Calculated properties

r2SCAN run on NiIrO4 [I4_1md], (1 1 0) slab, 4.4 Å thick film (remark: doubtful: the cell isn't fully relaxed) finished: magnetic moment per atom = 0.5 Bohr magnetons per atom